First-principles data

Crystal  Space group  Case  Functional  Remark  Result
ilmenite-type SnCaO<sub>3</sub>  -  tin-site phosphorus (PSn), 1 in 8  DFT-r2SCAN  -  lattice constant a 5.462 Å; lattice constant c 15.28 Å; mean distance from the doped site to its 6 nearest neighbours 1.761 Å; change in volume per atom -1.621 %
(110) Ga<sub>2</sub>GeTe surface  I-42d  4.2 Å film  DFT-PBEsol  -  surface energy 0.49 J/m2
GaPt<sub>3</sub>O<sub>8</sub>  R-3m  neutral gallium self-interstitial (Ga<sub>i</sub>), 24-atom cell  r2SCAN+D3(BJ)  -  density of states within about 0.4 eV of the Fermi level 0.339 states/eV per atom
AlB2-type ScB<sub>2</sub>  -  boron-site gallium (GaB), 1 in 16  DFT-r2SCAN  -  substitution energy 2.34 eV
(010) Ga<sub>5</sub>PAs<sub>3</sub>Sb surface  Imm2  4.0 Å film  DFT-r2SCAN  -  ionization energy 5.00 eV
(101) rutile WO<sub>2</sub> surface  P4<sub>2</sub>/mnm  7.1 Å film  rev-vdW-DF2  -  density of states within about 0.2 eV of the Fermi level 0.347 states/eV per atom
(101) MoZr<sub>5</sub> surface  P4/mmm  9.5 Å film  SOGGA  doubtful: it includes the strain energy of another functional's geometry  surface energy 2.07 J/m2
T′-phase CuLa<sub>2</sub>O<sub>4</sub>  -  oxygen-site germanium (GeO) (6-fold site), 1 in 20  DFT-r2SCAN  -  substitution energy 3.97 eV
CdMg<sub>2</sub>O<sub>3</sub>  Cc  -  DFT-HSE06  -  calculated band gap 3.21 eV
Ca2V3O8  C2/m  -  rMS-RPBEl  -  largest spin moment on one atom 1.015 μB
(110) K<sub>3</sub>Sb<sub>2</sub> surface  C2/c  19.3 Å film  DFT-r2SCAN  -  work function 1.91 eV
(11-20) AlCuTi surface  P-6m2  6.3 Å film  DFT-PBEsol  -  surface energy 2.03 J/m2
MoTiC  R3m  carbon-site boron (BC) (site 2 of 2), 1 in 8  r2SCAN+SOC  doubtful: it includes the strain energy of another functional's geometry  substitution energy 0.70 eV
PdPt<sub>2</sub>Ca<sub>2</sub>Sr<sub>2</sub>  R3m  -  PET-OMat-S (machine-learned potential)  -  shear modulus (Hill average) 18.35 GPa; Young's modulus (Hill average) 48.48 GPa; highest zone-centre vibration of the computed cell 175.6 cm⁻¹; energy of mixing from Ca4Pt2Pd and Sr4Pt2Pd in the R-3m structure 20.13 meV/atom; Poisson's ratio (Hill average) 0.321; longitudinal speed of sound in a polycrystal 3.234 km/s
Ga3BN2P2  P3m1  (11-20) surface, 6.7 Å film  r2SCAN+SOC  -  calculated band gap 1.52 eV
(100) HgBaAsF surface  P4/nmm  4.4 Å film  DFT-HSE06  -  ionization energy 4.07 eV